DFT results

CuCa2O2F2 (I4/mmm) | GGA-PBEsol | enthalpy of formation: -2.64 eV/atom